First-principles data

LaCN2F (space group Cmcm) / r²SCAN (remark: without LO-TO splitting) / top zone-centre optical mode 2121 cm⁻¹